First-principles data

Y2CuGa [P4/mmm, no. 123] by PBEsol => room-temperature resistivity 46.1 μΩ cm